DFT results

At the r2SCAN level, MgPd2In2 (space group P4/mbm) shows a worst-axis ρ_0λ of 22.7 ×10⁻¹⁶ Ω m².